DFT results

r2SCAN gives As substitution for Si at the Si-terminated NiSi₂(111) ∥ Ti-terminated TiN(111) CSL interface (substituting on the most open Si site, one solute atom per 0.88 nm², matched at 7:12 surface cells, rotated by 10.9°, TiN strained by -2.8% and -2.8%) (remark: not checked against measurements; an idealized interface, with no sites tried inside the TiN) a segregation energy from a substitutional site in bulk NiSi2 (negative if bound) of -0.75 eV.